Computed values

At the HSE06 level, nitrogen on the oxygen site (N_O) in Ca2Sb2O7 (Imma, orthorhombic) (reduced coordinates (0, 0.25, 0.85), position 4e) shows a (3+/2+) CTL above the VBM of 0.35 eV, a (3+/2+) CTL below the CBM of 3.43 eV, a (0/-) CTL above the VBM of 1.73 eV and a (0/-) CTL below the CBM of 2.05 eV.
According to r2SCAN+rVV10 with HSE06 band edges, hydrogen in an interstitial position (H_i) in Cu2CdSnTe3S (Cm, monoclinic) (at the allowed chemical potentials that minimize its formation energy) (remark: further charges may be stable) has an E_form at the VBM (q = +1) of 1.16 eV and an E_form at the VBM (q = -1) of 2.39 eV.
At the r2SCAN+rVV10 level, the (001) surface of C7H14Ag2N4S2 (P-1) (ending in N over AgC, from the bulk band edges) shows an EA of 3.19 eV.
At the HSE06 level, a calcium vacancy (V_Ca) in Ba2CaWO6 (I4/m, tetragonal) shows a (3+/2-) CTL above the VBM of 1.53 eV and a (3+/2-) CTL below the CBM of 2.79 eV.
At the r2SCAN level, the (101) CaNiPt surface (Imma, orthorhombic) (Ni termination above Ca and, on the other side, Ca termination above NiPt2) shows an averaged surface energy E_surf of 1.40 J/m2 and a tensile surface stress averaged over both faces and all in-plane directions of 2.5 N/m.
According to r2SCAN, the (011) CuRhSnS4 surface (Imma, orthorhombic) (a half layer of Sn termination above Cu, from the bulk band edges) has an IP of 5.19 eV.
According to r2SCAN, the (001) Sr2Nb5O9 surface (P4/mmm, tetragonal) (a half layer of Sr termination above O) has an E_vac − EF of 3.80 eV.
According to r2SCAN, C on N's site next to C on N's site in beta-Si3N4 (P63/m) has a (0/2-) CTL above the VBM of 2.68 eV.